Computed values

Cs2KWF6 (R-3m) by r2SCAN+U -> main component V$_{zz}$ of the EFG tensor at K -0.41 ×10²¹ V/m², asymmetry parameter η of the K EFG tensor 0.00, K quadrupolar coupling magnitude 0.596 MHz, highest NQR transition frequency for K 0.298 MHz